Crystal & Space group & System & Method & Result & experimental value \\
\hline
LiCu2Sn & P63/mmc & - & DFT-r2SCAN & ρλ product 13.5 10⁻¹⁶ Ω m²; resistivity–mean free path product along the most favorable axis 12.4 10⁻¹⁶ Ω m²; ρλ along the worst axis 14.1 10⁻¹⁶ Ω m²; current spin polarization P (majority minus minority) 0.00 % & - \\
ullmannite-type IrSbSe & P2₁3, No. 198 & - & DFT-r2SCAN & shear modulus 90 GPa; Young's modulus 223 GPa & - \\
Rb3Ag2GaSeS3 & P21/c & - & r²SCAN+rVV10 & net magnetization 0.00 μ_B/atom & - \\
Li₂MgSiTe₄ & I4̄, No. 82 & gap: HSE06, wavelength: 248, thickness: 500 & r²SCAN with independent particles and HSE06's gap, at long wavelengths & long-wavelength refractive index (IPA) 2.37; static birefringence Δn (IPA) 0.021 & - \\
CaTiAu₂Sn₂ & I4̄2d, No. 122 & - & DFT-r2SCAN & bulk modulus B_0 89 GPa & - \\
Zn₄TeSe₃(2 1 0) surface & P4̄3m, No. 215 & - & r²SCAN+rVV10 & surface energy per unit area 0.78 J m-2 & - \\
ScRhO3 & R3c & - & G0W0 from r²SCAN, with spin-orbit coupling where it matters, averaged at 300 K, over all directions & G₀W₀ mean hole effective mass m_h* 5.87 m_e & - \\
CsPbO₂ & C2, No. 5 & - & DFT-r2SCAN & formation energy from the elements -1.12 eV atom⁻¹ & - \\
Ca8Pd & Fm-3m & - & r²SCAN, for the best-conducting or the mean polarisation & lowest plasmon excitation energy (polarization-averaged or polarized along the best-conducting direction) 4.26 eV & - \\
A15 Nb₃Ga & - & - & r²SCAN, intrinsic part, bands filled at 300 K & intrinsic spin Hall conductivity calculated with r²SCAN -315 ħ/e S/cm; r²SCAN intrinsic SHC for a spin current polarized along its flow direction 0 ħ/e S/cm & - \\
TiRuO₄ & P2₁/c, No. 14 & - & DFT-r2SCAN & mean atomic volume 10.5 Å³/atom & - \\
CoZn(1 0 0) surface & C222₁, No. 20 & - & DFT-r2SCAN & surface energy per unit area 1.77 J m-2 & - \\
CuAu-type InGaP₂ & - & - & DFT-HSE06 & theoretical electronic band gap 1.82 eV & Ga0.5In0.5P (alloy, F-43m): band gap = 1.85 eV (direct) \\
Nb₃P & I4̄, No. 82 & - & DFT-r2SCAN & net magnetization 0.00 μ_B/atom & - \\
Ba₁₆CuZn₃Ga₄N₁₆(2 0 1) surface & Pmmm, No. 47 & - & r²SCAN+rVV10 & surface energy per unit area 0.80 J m-2 & - \\
TcGe & P2₁3, No. 198 & spin-orbit: if heavy & linear response in r²SCAN & electron-phonon coupling constant 0.56 & - \\